With r2SCAN+rVV10, we obtain for the reaction Zn-O + CH3OH → Zn-OCH3 + H-O of one molecule with one Zn-O bond in Zn2SiO4 in the amorphous state (at one 1.97 Å bond picked as typical, with the attacked Zn bonded to 4 O, and the leaving O to 1 Si and 2 Zn at angles of 117° and 130° to the bond, in the product) (remark: a learned potential made the glass; other bonds change too) an internuclear distance r between the attacked zinc and the leaving oxygen of 3.18 Å, a Zn···O separation of the attacked centre and the guest molecule's O of 1.94 Å, a distance d(O–H) between the molecule's O and the H being transferred of 3.10 Å and a distance of the transferred hydrogen atom from the leaving oxygen atom of 0.99 Å.